Calculated properties

Q: What does GGA-PBEsol give for NaLaTi2O6 (space group P4/mmm)?
A: The theoretical band-gap energy is 1.96 eV.

Q: What does GGA-PBEsol give for silver tantalate (space group Pm-3m, cubic) (keeping the KTaO<sub>3</sub> lattice)?
A: The electron band mass is 0.32 m0.

Task: estimate the PET-OMat-S (machine-learned potential) result for dicobalt trioxide (space group Cmcm, orthorhombic) (remark: not the ground state).
Answer: volume per atom 8.9 A^3/atom

Q: What does GGA-PBEsol give for GdNiAl<sub>4</sub>Ge<sub>2</sub> (space group R-3m, rhombohedral)?
A: The E<sub>form</sub> is -0.52 eV per atom.

Task: estimate the r²SCAN result for PtCuAl (space group Imma) (at 5 GPa).
Answer: unit-cell parameter a 4.675 Å, length of lattice vector b 5.138 Å, unit-cell edge length c 6.517 Å, ρ 12.12 g cm⁻³, mean nearest-neighbour distance 2.473 Å and smallest first-neighbour distance of platinum 2.700 Å

Task: estimate the GGA-PBEsol result for ordered CdSe<sub>0.5</sub>Te<sub>0.5</sub> (space group R3m, rhombohedral) (keeping the Hg<sub>2</sub>SeTe lattice).
Answer: mean nearest-neighbour distance 2.712 Å and average of the 4 shortest interatomic distances from the Cd site 2.745 Å

Task: estimate the r²SCAN result for Zr<sub>2</sub>MnIr<sub>2</sub>CuAl<sub>2</sub> (space group Fmm2, orthorhombic) (under biaxial strain of +0.75% in the (100) plane).
Answer: unit-cell parameter a 8.659 Å, length of lattice vector b 8.861 Å, unit-cell edge length c 12.76 Å, ρ 10.03 g cm⁻³, mean nearest-neighbour distance 2.654 Å and smallest first-neighbour distance of iridium 2.657 Å

Task: estimate the GGA-PBEsol result for TaW2Mo3 (space group I4/mmm).
Answer: single-crystal elastic constant C33 495.8 GPa, single-crystal elastic constant C44 113.4 GPa, ν (Hill average) 0.299, longitudinal acoustic velocity (polycrystalline average) 5.589 km/s, S-wave velocity of the polycrystalline material 2.992 km/s and θ<sub>D</sub>^el 396.8 K